DFT results

According to r2SCAN+rVV10, the reaction Si-O + NH3 → Si-NH2 + H-O of one molecule with one Si-O bond in bond-switching model of amorphous SiO₂ at normal density (at one 1.64 Å bond picked for a low product, with the attacked Si bonded to 4 O, and the leaving O to 2 Si at an angle of 143° to the bond, in the product) (remark: the glass is a bond-switching model) has a Bader charge on Si at the site of attack of 3.22 e, a net atomic charge of the leaving O from Bader analysis of -1.51 e, a Bader charge of the nitrogen from the molecule of -1.67 e and a net Bader charge on the transferring H of 0.67 e.